Relaxed structures from a DFT study of Pd on Nb's site at the 1/2⟨111⟩ screw dislocation in Nb (Im-3m)

They can include metastable forms and reference structures, such as a clean host or a free molecule. Learned potentials proposed many of the starting structures, and made any amorphous part.

The defect in the dipole's cell (Nb404Pd), relaxed in PBEsol with the first 222 atoms held:
405
Lattice="20.0833 -20.8592 1.4861 20.0833 20.8592 -1.4861 0 0 8.5031" pbc="T T T"
Nb 20.99 17.399 -1.175
Nb 11.526 10.426 -0.655
Nb 15.645 8.146 -0.403
Nb 15.648 12.7 -0.422
Nb 19.699 5.807 -0.261
Nb 19.711 10.424 -0.332
Nb 19.703 15.042 -0.294
Nb 15.62 3.591 -0.241
Nb 19.57 1.177 -0.067
Nb 6.013 5.881 -0.106
Nb 19.572 19.676 -0.13
Nb 15.473 -1.025 0.122
Nb 10.142 3.651 0.221
Nb 10.147 8.156 0.206
Nb 27.484 -3.616 0.392
Nb 4.822 -1.022 0.353
Nb 14.277 5.873 0.534
Nb 14.278 10.423 0.451
Nb 18.362 8.129 0.621
Nb 18.365 12.718 0.604
Nb 22.359 15.099 0.624
Nb 8.775 1.329 0.714
Nb 4.669 3.598 0.686
Nb 18.322 17.317 0.713
Nb 31.622 -5.887 0.841
Nb 18.316 3.533 0.764
Nb 22.243 1.089 0.862
Nb 14.212 1.311 0.86
Nb 18.139 -1.093 1.017
Nb 8.76 5.883 1.038
Nb 22.065 -3.538 1.114
Nb 35.714 -3.602 1.193
Nb 3.562 -3.392 1.203
Nb 7.447 -1.036 1.178
Nb 22.019 -8.134 1.258
Nb 26.105 -5.878 1.344
Nb 12.903 8.155 1.34
Nb 12.908 12.694 1.323
Nb 26.103 -10.428 1.428
Nb 3.401 1.272 1.47
Nb 12.898 3.611 1.486
Nb 17.011 10.423 1.508
Nb 17.003 5.857 1.586
Nb 21.047 12.747 1.558
Nb 17.01 14.989 1.551
Nb 30.235 -8.16 1.673
Nb 30.24 -3.655 1.658
Nb 10.145 -1.034 1.655
Nb 20.987 3.453 1.705
Nb 20.99 17.399 1.659
Nb 16.892 1.268 1.823
Nb 7.389 3.617 1.793
Nb 20.811 -1.182 1.946
Nb 20.809 -19.681 2.008
Nb 34.369 -5.885 1.985
Nb 20.682 -5.812 2.14
Nb 24.762 -3.595 2.12
Nb 12.847 -1.041 2.131
Nb 11.53 5.879 2.225
Nb 11.526 10.426 2.18
Nb 24.733 -12.705 2.3
Nb 24.736 -8.151 2.282
Nb 2.158 -1.094 2.29
Nb 6.077 1.315 2.434
Nb 15.645 8.146 2.431
Nb 15.648 12.7 2.413
Nb 28.855 -10.43 2.534
Nb 28.852 -5.884 2.488
Nb 19.711 10.424 2.502
Nb 19.703 15.042 2.541
Nb 11.511 1.324 2.578
Nb 15.62 3.591 2.593
Nb 19.699 5.807 2.573
Nb 6.013 5.881 2.729
Nb 19.572 19.676 2.705
Nb 19.57 1.177 2.767
Nb 32.993 -3.622 2.92
Nb 23.49 -1.273 2.89
Nb 19.394 -3.457 3.008
Nb 15.473 -1.025 2.956
Nb 10.147 8.156 3.04
Nb 23.378 -5.862 3.127
Nb 10.142 3.651 3.055
Nb 23.371 -14.994 3.162
Nb 23.37 -10.428 3.205
Nb 27.484 -3.616 3.227
Nb 4.822 -1.022 3.187
Nb 14.278 10.423 3.285
Nb 27.473 -12.699 3.39
Nb 27.478 -8.159 3.373
Nb 14.277 5.873 3.369
Nb 18.365 12.718 3.439
Nb 8.775 1.329 3.548
Nb 4.669 3.598 3.52
Nb 18.362 8.129 3.456
Nb 22.359 15.099 3.459
Nb 18.322 17.317 3.547
Nb 18.316 3.533 3.599
Nb 31.622 -5.887 3.676
Nb 22.243 1.089 3.696
Nb 14.212 1.311 3.694
Nb 22.065 -3.538 3.949
Nb 18.139 -1.093 3.851
Nb 8.76 5.883 3.872
Nb 22.059 -17.322 4
Nb 35.714 -3.602 4.027
Nb 3.562 -3.392 4.038
Nb 7.447 -1.036 4.012
Nb 22.019 -8.134 4.092
Nb 26.105 -5.878 4.179
Nb 12.903 8.155 4.175
Nb 12.908 12.694 4.157
Nb 26.103 -10.428 4.262
Nb 3.401 1.272 4.305
Nb 12.898 3.611 4.321
Nb 17.011 10.423 4.342
Nb 17.003 5.857 4.421
Nb 21.047 12.747 4.392
Nb 17.01 14.989 4.386
Nb 30.235 -8.16 4.508
Nb 30.24 -3.655 4.492
Nb 10.145 -1.034 4.489
Nb 20.987 3.453 4.539
Nb 20.99 17.399 4.494
Nb 7.389 3.617 4.627
Nb 16.892 1.268 4.657
Nb 20.809 -19.681 4.843
Nb 34.369 -5.885 4.819
Nb 20.811 -1.182 4.78
Nb 20.682 -5.812 4.975
Nb 24.762 -3.596 4.954
Nb 12.847 -1.041 4.966
Nb 11.526 10.426 5.014
Nb 24.733 -12.705 5.135
Nb 24.736 -8.151 5.116
Nb 2.158 -1.094 5.124
Nb 11.53 5.879 5.059
Nb 15.648 12.7 5.247
Nb 28.852 -5.884 5.322
Nb 6.077 1.315 5.268
Nb 15.645 8.146 5.265
Nb 19.711 10.424 5.336
Nb 28.855 -10.43 5.368
Nb 11.511 1.324 5.412
Nb 15.62 3.591 5.428
Nb 19.699 5.807 5.407
Nb 19.703 15.042 5.375
Nb 19.572 19.676 5.539
Nb 19.57 1.177 5.602
Nb 6.013 5.881 5.563
Nb 23.49 -1.273 5.725
Nb 32.993 -3.622 5.755
Nb 19.394 -3.457 5.843
Nb 15.473 -1.025 5.79
Nb 10.142 3.651 5.89
Nb 10.147 8.156 5.874
Nb 23.371 -14.994 5.996
Nb 23.37 -10.427 6.039
Nb 23.378 -5.862 5.961
Nb 4.822 -1.022 6.022
Nb 27.484 -3.616 6.061
Nb 14.278 10.423 6.12
Nb 27.473 -12.699 6.225
Nb 27.478 -8.159 6.207
Nb 14.277 5.873 6.203
Nb 18.362 8.129 6.29
Nb 18.365 12.718 6.273
Nb 22.359 15.099 6.293
Nb 8.775 1.329 6.382
Nb 18.316 3.533 6.433
Nb 4.669 3.598 6.355
Nb 18.322 17.317 6.382
Nb 31.622 -5.887 6.51
Nb 22.243 1.089 6.53
Nb 14.212 1.311 6.529
Nb 18.139 -1.093 6.686
Nb 8.76 5.883 6.706
Nb 22.059 -17.322 6.834
Nb 22.065 -3.538 6.783
Nb 7.447 -1.036 6.847
Nb 22.019 -8.134 6.926
Nb 35.714 -3.602 6.861
Nb 3.562 -3.392 6.872
Nb 26.105 -5.878 7.013
Nb 12.903 8.155 7.009
Nb 12.908 12.694 6.991
Nb 26.103 -10.428 7.097
Nb 3.401 1.272 7.139
Nb 12.898 3.611 7.155
Nb 17.011 10.423 7.177
Nb 21.047 12.747 7.226
Nb 17.01 14.989 7.22
Nb 30.235 -8.16 7.342
Nb 30.24 -3.655 7.327
Nb 10.145 -1.034 7.324
Nb 17.003 5.857 7.255
Nb 20.987 3.453 7.373
Nb 16.892 1.268 7.491
Nb 7.389 3.617 7.461
Nb 20.811 -1.182 7.614
Nb 20.809 -19.681 7.677
Nb 34.369 -5.885 7.653
Nb 20.682 -5.812 7.809
Nb 24.762 -3.595 7.789
Nb 12.847 -1.041 7.8
Nb 11.53 5.879 7.894
Nb 24.733 -12.705 7.969
Nb 24.736 -8.151 7.951
Nb 2.158 -1.094 7.958
Nb 6.077 1.315 8.103
Nb 28.855 -10.43 8.202
Nb 28.852 -5.884 8.157
Nb 11.511 1.324 8.247
Nb 32.993 -3.622 8.589
Nb 23.49 -1.273 8.559
Nb 19.394 -3.457 8.677
Nb 23.371 -14.994 8.831
Nb 23.378 -5.862 8.795
Nb 23.37 -10.427 8.874
Nb 27.478 -8.159 9.042
Nb 27.473 -12.699 9.059
Nb 22.059 -17.322 9.669
Nb 27.623 10.417 -0.605
Nb 23.681 8.08 -0.381
Nb 23.692 12.773 -0.398
Nb 34.168 3.39 -0.141
Nb 30.238 1.043 0.231
Nb 30.233 5.748 0.206
Nb 36.977 -1.274 0.409
Nb 26.315 8.072 0.421
Nb 26.313 12.778 0.42
Nb 11.458 -8.111 0.646
Nb 11.462 -3.393 0.559
Nb 26.297 3.372 0.578
Nb 22.371 10.428 0.582
Nb 32.933 1.048 0.707
Nb 36.817 3.392 0.685
Nb 22.356 5.75 0.65
Nb 7.541 -5.734 0.911
Nb 26.171 -1.314 1.017
Nb 32.844 5.753 0.962
Nb 18.022 -5.759 1.227
Nb 31.605 -1.329 1.163
Nb 28.923 8.08 1.216
Nb 18.028 -15.104 1.266
Nb 22.019 -12.723 1.278
Nb 18.015 -10.429 1.305
Nb 14.085 -3.376 1.294
Nb 28.916 3.383 1.324
Nb 14.064 -8.1 1.444
Nb 25.003 10.426 1.428
Nb 14.109 -12.785 1.48
Nb 35.555 1.025 1.531
Nb 24.994 5.723 1.492
Nb 24.994 15.131 1.473
Nb 21.046 8.103 1.572
Nb 10.149 -10.449 1.678
Nb 10.149 -5.752 1.671
Nb 24.912 1.022 1.754
Nb 31.55 3.411 1.943
Nb 6.209 -3.373 2.031
Nb 31.54 8.08 1.999
Nb 16.735 -3.394 2.119
Nb 28.874 -1.324 2.129
Nb 20.682 -15.049 2.176
Nb 20.674 -10.427 2.215
Nb 27.625 10.416 2.226
Nb 16.718 -12.776 2.295
Nb 16.689 -8.09 2.267
Nb 34.301 -1.315 2.28
Nb 27.626 5.734 2.278
Nb 12.76 -5.741 2.422
Nb 38.221 1.09 2.426
Nb 23.689 8.081 2.446
Nb 23.693 12.775 2.435
Nb 12.762 -10.461 2.47
Nb 27.541 1.039 2.576
Nb 23.648 3.385 2.588
Nb 8.837 -8.087 2.707
Nb 34.176 3.373 2.699
Nb 8.833 -3.387 2.768
Nb 30.239 5.754 3.047
Nb 19.39 -17.404 3.06
Nb 19.335 -8.107 3.146
Nb 30.239 1.045 3.065
Nb 19.338 -12.752 3.164
Nb 15.386 -5.732 3.215
Nb 36.978 -1.276 3.243
Nb 15.386 -15.124 3.251
Nb 15.375 -10.441 3.288
Nb 26.29 8.072 3.268
Nb 26.316 12.774 3.258
Nb 11.461 -3.392 3.393
Nb 26.3 3.376 3.414
Nb 22.37 10.427 3.414
Nb 11.455 -8.115 3.473
Nb 32.93 1.048 3.542
Nb 36.815 3.396 3.518
Nb 22.354 5.752 3.482
Nb 7.539 -5.732 3.749
Nb 32.844 5.742 3.8
Nb 26.171 -1.314 3.852
Nb 31.605 -1.328 3.998
Nb 18.028 -15.107 4.103
Nb 22.02 -12.723 4.111
Nb 18.015 -10.426 4.141
Nb 18.022 -5.758 4.062
Nb 14.086 -3.376 4.128
Nb 28.921 3.388 4.146
Nb 28.934 8.08 4.058
Nb 14.063 -12.786 4.303
Nb 14.074 -8.079 4.287
Nb 24.985 5.718 4.324
Nb 24.996 10.431 4.261
Nb 24.995 15.131 4.308
Nb 35.555 1.023 4.367
Nb 21.041 8.103 4.405
Nb 10.154 -10.452 4.519
Nb 10.151 -5.751 4.504
Nb 24.912 1.022 4.589
Nb 31.552 3.411 4.792
Nb 6.208 -3.37 4.864
Nb 31.543 8.079 4.857
Nb 20.681 -15.048 5.013
Nb 16.736 -3.391 4.954
Nb 28.873 -1.322 4.963
Nb 16.711 -12.776 5.119
Nb 20.673 -10.427 5.052
Nb 16.687 -8.092 5.099
Nb 34.3 -1.317 5.114
Nb 27.624 5.735 5.119
Nb 27.623 10.415 5.067
Nb 12.762 -10.452 5.309
Nb 12.757 -5.739 5.258
Nb 38.221 1.089 5.261
Nb 23.686 8.081 5.282
Nb 23.692 12.773 5.27
Nb 27.541 1.044 5.412
Nb 23.647 3.387 5.423
Nb 8.84 -8.089 5.529
Nb 34.181 3.369 5.522
Nb 8.833 -3.388 5.603
Nb 19.389 -17.406 5.894
Nb 30.236 1.044 5.899
Nb 30.237 5.766 5.887
Nb 19.335 -12.752 6
Nb 19.334 -8.105 5.98
Nb 15.385 -15.123 6.095
Nb 15.374 -10.442 6.13
Nb 15.385 -5.73 6.051
Nb 36.978 -1.274 6.077
Nb 26.285 8.071 6.093
Nb 26.314 12.777 6.09
Nb 11.462 -3.392 6.227
Nb 26.298 3.374 6.248
Nb 11.46 -8.115 6.322
Nb 22.354 5.752 6.319
Nb 22.369 10.428 6.251
Nb 32.932 1.045 6.375
Nb 36.819 3.391 6.354
Nb 7.539 -5.733 6.585
Nb 32.852 5.735 6.641
Nb 26.172 -1.313 6.686
Nb 31.604 -1.329 6.831
Nb 18.022 -15.103 6.936
Nb 22.014 -12.723 6.945
Nb 18.022 -5.758 6.897
Nb 28.889 8.082 6.883
Nb 18.008 -10.43 6.974
Nb 14.086 -3.374 6.964
Nb 28.929 3.406 6.984
Nb 14.072 -12.786 7.149
Nb 14.078 -8.076 7.109
Nb 24.997 10.427 7.097
Nb 24.995 15.13 7.142
Nb 35.555 1.024 7.204
Nb 24.986 5.721 7.161
Nb 21.041 8.103 7.238
Nb 10.148 -5.754 7.34
Nb 10.153 -10.462 7.356
Nb 24.911 1.023 7.424
Nb 31.551 3.404 7.619
Nb 6.21 -3.373 7.699
Pd 31.546 8.076 7.678
Nb 20.679 -15.049 7.845
Nb 16.735 -3.393 7.788
Nb 28.873 -1.322 7.798
Nb 20.671 -10.427 7.884
Nb 16.689 -8.088 7.936
Nb 34.3 -1.316 7.949
Nb 16.686 -12.776 7.966
Nb 27.626 5.732 7.95
Nb 12.767 -10.445 8.149
Nb 12.759 -5.74 8.091
Nb 38.221 1.09 8.095
Nb 27.542 1.044 8.241
Nb 23.646 3.387 8.259
Nb 8.85 -8.109 8.372
Nb 8.835 -3.388 8.437
Nb 19.39 -17.404 8.728
Nb 19.342 -12.752 8.827
Nb 19.335 -8.107 8.814
Nb 15.387 -15.126 8.926
Nb 15.385 -5.733 8.888
Nb 15.375 -10.439 8.961

The defect in the dipole's cell (Nb404Pd), relaxed in PBEsol with the first 222 atoms held:
405
Lattice="20.0833 -20.8592 1.4861 20.0833 20.8592 -1.4861 0 0 8.5031" pbc="T T T"
Nb 20.99 17.399 -1.175
Nb 27.617 10.427 -0.593
Nb 15.645 8.146 -0.403
Nb 23.689 8.079 -0.38
Nb 15.648 12.7 -0.422
Nb 23.69 12.772 -0.394
Nb 19.711 10.424 -0.332
Nb 19.703 15.042 -0.294
Nb 34.175 3.365 -0.151
Nb 15.62 3.591 -0.241
Nb 6.013 5.881 -0.106
Nb 19.572 19.676 -0.13
Nb 10.142 3.651 0.221
Nb 36.981 -1.276 0.408
Nb 4.822 -1.022 0.353
Nb 26.309 8.07 0.441
Nb 26.31 12.783 0.428
Nb 14.277 5.873 0.534
Nb 14.278 10.423 0.451
Nb 11.457 -8.085 0.644
Nb 11.462 -3.385 0.558
Nb 18.362 8.129 0.621
Nb 22.372 10.425 0.586
Nb 18.365 12.718 0.604
Nb 22.359 15.099 0.624
Nb 8.775 1.329 0.714
Nb 36.821 3.387 0.676
Nb 4.669 3.598 0.686
Nb 18.322 17.317 0.713
Nb 7.535 -5.726 0.917
Nb 14.212 1.311 0.86
Nb 32.847 5.721 0.962
Nb 8.76 5.883 1.038
Nb 3.562 -3.392 1.203
Nb 7.447 -1.036 1.178
Nb 28.925 8.08 1.235
Nb 18.022 -15.104 1.255
Nb 12.903 8.155 1.34
Nb 14.072 -8.076 1.438
Nb 25.001 10.426 1.438
Nb 14.071 -12.788 1.451
Nb 35.56 1.017 1.526
Nb 3.401 1.272 1.47
Nb 12.898 3.611 1.486
Nb 17.011 10.423 1.508
Nb 24.991 15.132 1.475
Nb 17.003 5.857 1.586
Nb 21.045 8.102 1.573
Nb 21.047 12.747 1.558
Nb 17.01 14.989 1.551
Nb 10.149 -10.432 1.682
Nb 10.148 -5.739 1.67
Nb 10.145 -1.034 1.655
Nb 20.99 17.399 1.659
Nb 7.389 3.617 1.793
Nb 20.809 -19.681 2.008
Nb 6.207 -3.37 2.03
Nb 31.542 8.079 2.007
Nb 12.847 -1.041 2.131
Nb 20.678 -15.047 2.173
Nb 11.53 5.879 2.225
Nb 27.617 10.427 2.242
Nb 16.691 -12.777 2.273
Nb 2.158 -1.094 2.29
Nb 12.761 -5.727 2.421
Nb 38.224 1.089 2.424
Nb 6.077 1.315 2.434
Nb 15.645 8.146 2.431
Nb 15.648 12.7 2.413
Nb 23.69 12.772 2.44
Nb 12.764 -10.432 2.472
Nb 23.689 8.079 2.455
Nb 19.711 10.424 2.502
Nb 19.703 15.042 2.541
Nb 11.511 1.324 2.578
Nb 15.62 3.591 2.593
Nb 8.84 -8.084 2.707
Nb 34.175 3.365 2.683
Nb 6.013 5.881 2.729
Nb 19.572 19.676 2.705
Nb 8.831 -3.384 2.768
Nb 19.392 -17.403 3.054
Nb 10.142 3.651 3.055
Nb 15.39 -15.137 3.239
Nb 23.371 -14.994 3.162
Nb 36.981 -1.276 3.243
Nb 4.822 -1.022 3.187
Nb 15.38 -10.431 3.275
Nb 26.309 8.07 3.276
Nb 14.278 10.423 3.285
Nb 26.31 12.783 3.262
Nb 11.462 -3.385 3.392
Nb 14.277 5.873 3.369
Nb 22.372 10.425 3.42
Nb 18.365 12.718 3.439
Nb 11.457 -8.085 3.478
Nb 8.775 1.329 3.548
Nb 36.821 3.387 3.51
Nb 4.669 3.598 3.52
Nb 18.362 8.129 3.456
Nb 22.359 15.099 3.459
Nb 18.322 17.317 3.547
Nb 14.212 1.311 3.694
Nb 7.535 -5.726 3.752
Nb 32.847 5.721 3.796
Nb 8.76 5.883 3.872
Nb 22.059 -17.322 4
Nb 3.562 -3.392 4.038
Nb 7.447 -1.036 4.012
Nb 18.022 -15.104 4.089
Nb 28.925 8.08 4.069
Nb 12.903 8.155 4.175
Nb 14.071 -12.788 4.286
Nb 14.072 -8.076 4.272
Nb 3.401 1.272 4.305
Nb 12.898 3.611 4.321
Nb 17.011 10.423 4.342
Nb 25.001 10.426 4.272
Nb 24.991 15.132 4.309
Nb 35.56 1.017 4.36
Nb 17.003 5.857 4.421
Nb 21.044 8.102 4.407
Nb 21.047 12.747 4.392
Nb 17.01 14.989 4.386
Nb 10.149 -10.432 4.517
Nb 10.148 -5.739 4.504
Nb 10.145 -1.034 4.489
Nb 20.99 17.399 4.494
Nb 7.389 3.617 4.627
Nb 20.809 -19.681 4.843
Nb 31.542 8.079 4.841
Nb 6.207 -3.37 4.864
Nb 20.678 -15.047 5.007
Nb 12.847 -1.041 4.966
Nb 16.691 -12.777 5.107
Nb 2.158 -1.094 5.124
Nb 11.53 5.879 5.059
Nb 27.617 10.427 5.076
Nb 15.648 12.7 5.247
Nb 12.764 -10.432 5.306
Nb 12.761 -5.727 5.255
Nb 38.224 1.089 5.258
Nb 6.077 1.315 5.268
Nb 15.645 8.146 5.265
Nb 23.689 8.079 5.289
Nb 19.711 10.424 5.336
Nb 23.69 12.772 5.275
Nb 11.511 1.324 5.412
Nb 15.62 3.591 5.428
Nb 19.703 15.042 5.375
Nb 8.84 -8.084 5.541
Nb 34.175 3.365 5.518
Nb 19.572 19.676 5.539
Nb 8.831 -3.384 5.602
Nb 6.013 5.881 5.563
Nb 19.392 -17.404 5.888
Nb 10.142 3.651 5.89
Nb 23.371 -14.994 5.996
Nb 4.822 -1.022 6.022
Nb 15.39 -15.137 6.073
Nb 15.38 -10.431 6.11
Nb 36.981 -1.276 6.077
Nb 26.309 8.07 6.11
Nb 14.278 10.423 6.12
Nb 26.31 12.783 6.096
Nb 11.462 -3.385 6.226
Nb 14.277 5.873 6.203
Nb 11.457 -8.085 6.313
Nb 36.821 3.387 6.344
Nb 18.362 8.129 6.29
Nb 22.372 10.425 6.254
Nb 18.365 12.718 6.273
Nb 22.359 15.099 6.293
Nb 8.775 1.329 6.382
Nb 4.669 3.598 6.355
Nb 18.322 17.317 6.382
Nb 14.212 1.311 6.529
Nb 7.535 -5.726 6.586
Nb 32.847 5.721 6.63
Nb 8.76 5.883 6.706
Nb 22.059 -17.322 6.834
Nb 7.447 -1.036 6.847
Nb 18.022 -15.104 6.923
Nb 3.562 -3.392 6.872
Nb 28.925 8.08 6.903
Nb 12.903 8.155 7.009
Nb 14.071 -12.788 7.12
Nb 14.072 -8.075 7.106
Nb 3.401 1.272 7.139
Nb 25.001 10.426 7.107
Nb 24.991 15.132 7.143
Nb 35.56 1.017 7.195
Nb 12.898 3.611 7.155
Nb 21.045 8.102 7.242
Nb 17.011 10.423 7.177
Nb 21.047 12.747 7.226
Nb 17.01 14.989 7.22
Nb 10.148 -5.739 7.339
Nb 10.145 -1.034 7.324
Nb 17.003 5.857 7.255
Nb 10.149 -10.432 7.351
Nb 7.389 3.617 7.461
Nb 20.809 -19.681 7.677
Nb 6.207 -3.37 7.699
Nb 31.542 8.079 7.675
Nb 20.678 -15.047 7.841
Nb 12.847 -1.041 7.8
Nb 16.691 -12.777 7.942
Nb 11.53 5.879 7.894
Nb 2.158 -1.094 7.958
Nb 12.764 -10.432 8.14
Nb 12.761 -5.727 8.089
Nb 38.224 1.089 8.092
Nb 6.077 1.315 8.103
Nb 11.511 1.324 8.247
Nb 8.84 -8.084 8.375
Nb 8.831 -3.384 8.437
Nb 19.392 -17.403 8.723
Nb 23.371 -14.994 8.831
Nb 15.39 -15.137 8.907
Nb 15.38 -10.431 8.944
Nb 22.059 -17.322 9.669
Nb 11.528 10.428 -0.659
Nb 19.697 5.81 -0.259
Nb 23.642 3.391 -0.231
Nb 19.569 1.176 -0.059
Nb 15.477 -1.028 0.121
Nb 30.224 1.02 0.24
Nb 30.235 5.731 0.212
Nb 10.146 8.158 0.204
Nb 27.471 -3.628 0.385
Nb 26.292 3.36 0.595
Nb 32.932 1.029 0.701
Nb 22.357 5.755 0.657
Nb 31.614 -5.885 0.832
Nb 18.313 3.533 0.766
Nb 22.23 1.11 0.878
Nb 26.139 -1.333 1.013
Nb 18.148 -1.099 1.02
Nb 22.094 -3.531 1.113
Nb 18.04 -5.753 1.224
Nb 35.71 -3.6 1.191
Nb 31.593 -1.337 1.153
Nb 22.014 -12.722 1.274
Nb 18.01 -10.428 1.294
Nb 22.022 -8.139 1.261
Nb 26.106 -5.884 1.326
Nb 14.093 -3.373 1.293
Nb 28.919 3.373 1.33
Nb 12.908 12.699 1.317
Nb 26.101 -10.427 1.42
Nb 24.993 5.72 1.508
Nb 30.231 -8.16 1.663
Nb 30.234 -3.655 1.654
Nb 20.984 3.454 1.711
Nb 24.899 1.015 1.769
Nb 16.893 1.264 1.825
Nb 34.365 -5.883 1.98
Nb 20.826 -1.185 1.952
Nb 31.55 3.374 1.951
Nb 20.712 -5.803 2.132
Nb 24.763 -3.597 2.11
Nb 16.746 -3.394 2.118
Nb 28.839 -1.342 2.129
Nb 20.672 -10.424 2.21
Nb 11.528 10.426 2.174
Nb 24.729 -12.703 2.298
Nb 16.7 -8.082 2.258
Nb 24.74 -8.139 2.269
Nb 34.3 -1.319 2.275
Nb 27.622 5.718 2.296
Nb 28.853 -10.431 2.527
Nb 28.839 -5.883 2.47
Nb 27.532 1.031 2.598
Nb 23.643 3.394 2.606
Nb 19.697 5.809 2.574
Nb 19.565 1.175 2.777
Nb 32.987 -3.619 2.913
Nb 23.496 -1.279 2.9
Nb 19.398 -3.458 3.018
Nb 15.475 -1.028 2.956
Nb 30.235 5.732 3.045
Nb 10.148 8.154 3.038
Nb 19.345 -8.098 3.141
Nb 23.396 -5.85 3.128
Nb 30.223 1.019 3.074
Nb 19.333 -12.752 3.157
Nb 23.374 -10.422 3.204
Nb 15.393 -5.727 3.208
Nb 27.463 -3.62 3.225
Nb 27.473 -12.702 3.386
Nb 27.484 -8.174 3.365
Nb 26.291 3.357 3.427
Nb 32.93 1.028 3.535
Nb 22.357 5.755 3.492
Nb 18.313 3.533 3.603
Nb 31.611 -5.884 3.668
Nb 22.231 1.104 3.702
Nb 22.088 -3.532 3.949
Nb 26.154 -1.326 3.855
Nb 18.148 -1.097 3.853
Nb 35.711 -3.601 4.025
Nb 31.588 -1.34 3.986
Nb 22.014 -12.721 4.111
Nb 18.011 -10.427 4.129
Nb 22.023 -8.136 4.083
Nb 18.038 -5.756 4.059
Nb 14.089 -3.373 4.127
Nb 26.101 -5.868 4.168
Nb 28.921 3.376 4.166
Nb 12.907 12.697 4.152
Nb 26.101 -10.431 4.252
Nb 24.996 5.719 4.341
Nb 30.239 -8.162 4.496
Nb 30.229 -3.654 4.48
Nb 20.984 3.453 4.545
Nb 24.901 1.015 4.608
Nb 16.891 1.263 4.661
Nb 34.365 -5.882 4.816
Nb 20.825 -1.19 4.794
Nb 31.551 3.374 4.784
Nb 20.674 -10.421 5.046
Nb 20.711 -5.798 4.982
Nb 24.759 -3.592 4.964
Nb 16.744 -3.393 4.953
Nb 28.842 -1.347 4.979
Nb 11.529 10.425 5.011
Nb 24.732 -12.703 5.132
Nb 16.699 -8.079 5.092
Nb 24.742 -8.138 5.11
Nb 34.299 -1.32 5.109
Nb 27.622 5.719 5.132
Nb 28.838 -5.886 5.312
Nb 28.854 -10.432 5.361
Nb 27.533 1.036 5.423
Nb 23.642 3.386 5.438
Nb 19.699 5.805 5.409
Nb 19.57 1.173 5.61
Nb 32.984 -3.619 5.748
Nb 23.488 -1.263 5.742
Nb 19.398 -3.457 5.841
Nb 15.476 -1.028 5.791
Nb 30.228 1.022 5.908
Nb 30.236 5.731 5.88
Nb 10.148 8.154 5.871
Nb 19.335 -12.748 5.99
Nb 23.371 -10.421 6.037
Nb 19.348 -8.098 5.975
Nb 23.404 -5.844 5.967
Nb 15.392 -5.726 6.044
Nb 27.45 -3.624 6.066
Nb 27.473 -12.702 6.222
Nb 27.488 -8.179 6.19
Nb 26.292 3.362 6.263
Nb 22.359 5.753 6.326
Nb 32.932 1.03 6.37
Nb 18.313 3.531 6.436
Nb 31.613 -5.885 6.501
Nb 22.241 1.083 6.55
Nb 26.154 -1.309 6.693
Nb 18.146 -1.098 6.691
Nb 22.085 -3.529 6.791
Nb 31.591 -1.339 6.82
Nb 22.015 -12.72 6.944
Nb 22.036 -8.113 6.927
Nb 18.036 -5.753 6.891
Nb 35.709 -3.6 6.859
Nb 18.011 -10.425 6.963
Nb 26.117 -5.903 6.992
Nb 14.091 -3.373 6.96
Nb 28.919 3.373 7.001
Nb 12.906 12.697 6.986
Nb 26.102 -10.431 7.089
Nb 24.994 5.719 7.176
Nb 30.234 -8.164 7.331
Nb 30.211 -3.655 7.315
Nb 24.903 1.014 7.441
Nb 20.984 3.456 7.375
Nb 16.892 1.264 7.494
Nb 34.364 -5.882 7.65
Nb 20.825 -1.185 7.626
Nb 31.549 3.374 7.62
Nb 20.711 -5.801 7.809
Pd 24.773 -3.589 7.789
Nb 16.746 -3.395 7.79
Nb 28.844 -1.341 7.805
Nb 20.672 -10.423 7.875
Nb 16.699 -8.081 7.927
Nb 24.743 -8.139 7.941
Nb 34.299 -1.32 7.943
Nb 24.731 -12.704 7.967
Nb 27.621 5.718 7.965
Nb 28.839 -5.883 8.143
Nb 28.856 -10.435 8.2
Nb 27.522 1.015 8.267
Nb 32.984 -3.619 8.58
Nb 23.477 -1.246 8.581
Nb 19.424 -3.459 8.676
Nb 19.333 -12.751 8.826
Nb 19.346 -8.102 8.809
Nb 23.394 -5.862 8.792
Nb 23.37 -10.425 8.87
Nb 15.395 -5.727 8.878
Nb 27.472 -8.154 9.022
Nb 27.472 -12.7 9.056
